{"formula": "Cd2Na4O10Si3", "sg": "#15", "xc": "DFT-r2SCAN", "mean Na Bader volume [Å³]": 9.0, "mean Cd Bader volume [Å³]": 16.1, "mean Si Bader volume [Å³]": 2.9, "mean O Bader volume [Å³]": 17.4}
{"formula": "Ag3As2Fr3", "sg": "#166", "xc": "r2SCAN+rVV10", "mean Fr Bader volume [Å³]": 40.7, "mean Ag Bader volume [Å³]": 26.4, "mean As Bader volume [Å³]": 33.8}
{"formula": "K3O8Se2Tl", "sg": "#164", "xc": "DFT-r2SCAN", "mean K Bader volume [Å³]": 21.1, "mean Tl Bader volume [Å³]": 28.1, "mean Se Bader volume [Å³]": 8.5, "mean O Bader volume [Å³]": 18.4}
{"formula": "Ce6CoPuTl2", "sg": "#225", "xc": "DFT-r2SCAN", "mean Ce Bader volume [Å³]": 24.1, "mean Pu Bader volume [Å³]": 19.9, "mean Co Bader volume [Å³]": 20.2, "mean Tl Bader volume [Å³]": 40.2}
{"formula": "GaMg3Pd", "sg": "#59", "xc": "DFT-r2SCAN", "mean Mg Bader volume [Å³]": 7.2, "mean Pd Bader volume [Å³]": 37.1, "mean Ga Bader volume [Å³]": 35.0}
{"formula": "BaPd2Zn2", "sg": "#70", "xc": "DFT-r2SCAN", "mean Ba Bader volume [Å³]": 27.3, "mean Pd Bader volume [Å³]": 24.1, "mean Zn Bader volume [Å³]": 18.2}
{"formula": "InSc7", "sg": "#225", "xc": "DFT-r2SCAN", "mean Sc Bader volume [Å³]": 19.3, "mean In Bader volume [Å³]": 42.5}
{"formula": "B18Ca2Sr", "sg": "#123", "xc": "DFT-r2SCAN", "mean Sr Bader volume [Å³]": 16.5, "mean Ca Bader volume [Å³]": 13.2, "mean B Bader volume [Å³]": 9.6}
{"formula": "Au2Ba7Mg2", "sg": "#65", "xc": "DFT-r2SCAN", "mean Ba Bader volume [Å³]": 40.5, "mean Mg Bader volume [Å³]": 64.9, "mean Au Bader volume [Å³]": 52.0}
{"formula": "Ce2Na3S6Th", "sg": "#12", "xc": "DFT-r2SCAN", "mean Na Bader volume [Å³]": 9.6, "mean Ce Bader volume [Å³]": 21.1, "mean Th Bader volume [Å³]": 21.4, "mean S Bader volume [Å³]": 33.9}
{"formula": "Pd6PtTi", "sg": "#123", "xc": "DFT-r2SCAN", "mean Ti Bader volume [Å³]": 9.6, "mean Pd Bader volume [Å³]": 15.4, "mean Pt Bader volume [Å³]": 17.1}
{"formula": "Cu3F12NaRb4", "sg": "#139", "xc": "DFT-r2SCAN", "mean Rb Bader volume [Å³]": 22.1, "mean Na Bader volume [Å³]": 7.7, "mean Cu Bader volume [Å³]": 8.2, "mean F Bader volume [Å³]": 13.5}
{"formula": "Cl12KMn5", "sg": "#11", "xc": "r2SCAN+U+rVV10", "mean K Bader volume [Å³]": 19.2, "mean Mn Bader volume [Å³]": 11.1, "mean Cl Bader volume [Å³]": 29.5}
{"formula": "ZnIn2Ga", "sg": "P4/mmm", "xc": "DFT-r2SCAN", "mean Zn Bader volume [Å³]": 18.0, "mean In Bader volume [Å³]": 22.8, "mean Ga Bader volume [Å³]": 20.9}
{"formula": "Cu6LaP2", "sg": "#123", "xc": "DFT-r2SCAN", "mean La Bader volume [Å³]": 21.1, "mean Cu Bader volume [Å³]": 12.0, "mean P Bader volume [Å³]": 19.2}
{"formula": "Br12Rb4RhSb", "sg": "#123", "xc": "r2SCAN+rVV10", "mean Rb Bader volume [Å³]": 28.1, "mean Rh Bader volume [Å³]": 14.5, "mean Sb Bader volume [Å³]": 15.4, "mean Br Bader volume [Å³]": 35.4}